First-principles data

We ran r2SCAN on In2O4Sr (Fd-3m) and found that its formation energy is -2.18 eV/atom.

When CoCuSn6 (R-3) is calculated with BEEF-vdW (remark: doubtful: it includes the strain energy of another functional's geometry), the formation energy is 0.13 eV/atom.